Calculated properties

| compound | space group | system | functional | remark | result |
|---|---|---|---|---|---|
| MgZr3N (magnesium zirconium nitride) | Pmmm, No. 47 | - | HSE06 | without LO-TO splitting | ω_max(Γ) 588 cm⁻¹ |
| TiVSiC3 | P3m1, No. 156 | +2.4% shear, axes [11-20] and [1-100] | HSE06 | - | DOS near EF (about ±0.2 eV) 0.253 states/eV per atom; energy difference ΔE with respect to the unstrained lattice 2.401 meV/atom; shear stress component 2.794 GPa |
| Mg2HgO3 (magnesium mercury oxide) | P4/nmm, No. 129 | - | r2SCAN | - | atomic volume 11.5 A^3/atom |
| K2SrOsO6 | Fm-3m | - | r²SCAN+D3(BJ) | without LO-TO splitting | ω_max(Γ) 873 cm⁻¹ |
| WK2OCl5 | I4mm, No. 107 | in the unit cell of Rb2WOCl5 | PBEsol | - | lowest zone-centre optic mode frequency (negative when imaginary) -42.24 cm⁻¹ |
| Ca4PCl5 | C2/m, No. 12 | - | PBEsol | - | me* 0.54 m_0 |
| HfTa2C2 (hafnium tantalum carbide) | Immm, No. 71 | - | HSEsol | - | DOS near EF (about ±0.2 eV) 0.237 states/eV per atom; Hill-averaged shear modulus GH 160.2 GPa; isotropic Young's modulus in the Voigt–Reuss–Hill (VRH) scheme 393.2 GPa; Poisson's ratio from the Hill-averaged bulk and shear moduli 0.227; longitudinal sound velocity vl (polycrystalline) 5.701 km s⁻¹; polycrystalline shear wave velocity 3.387 km s⁻¹ |
| MgPd2Al intermetallic | Fm-3m, No. 225 | - | LDA | - | E_f -0.86 eV atom⁻¹ |
| Ir3In | Pm-3m | - | LDA | - | atomic volume 15.1 A^3/atom |
| PtAlSn | F-43m | - | HSE06 | - | E_f -0.78 eV atom⁻¹ |
| La3Y3Li3Mg2Al | Imm2 | - | PBEsol | - | compression modulus 37 GPa |
| Ta2W2Al intermetallic | I4/mmm, No. 139 | in the unit cell of Ta2W2Cu | PBEsol | - | DOS near EF (about ±0.2 eV) 0.835 states/eV per atom |